First-principles data

With LAK on r2SCAN geometries, we obtain for a Ga atom (with a share of the trapped electrons; neighbours O at 1.87, 1.90 and 1.93 Å; nearest metal Zn at 2.62 Å; 1.82 Å from the defect) at an O vacancy (charge 0; the missing O was bonded to 1 Ga and 3 Zn; nearest metals Zn at 1.7 Å, Zn at 1.8 Å, Ga at 1.8 Å, Zn at 2.6 Å and In at 3.4 Å) in non-crystalline InGaZnO₄ (remark: such values missed their lab check; a learned potential made the glass) a quadrupole coupling C_Q of ⁷¹Ga of -15.6 MHz and a field-gradient asymmetry η of 0.38.